According to PBEsol (partly with r²SCAN force constants) + T-matrix and Boltzmann transport, the point defect Mg(Si) in β-Si3N4 (direction-averaged, q = -2, n_def = 1e20 cm⁻³, carrier-phonon scattering not included) (remark: the same calculation in r2SCAN missed its lab check on dopants that give free carriers; the defect's scattering is probably a little low; this method makes the pure crystal's conductivity far too high) has an additional thermal resistivity at 300 K of 5.5 m K/kW.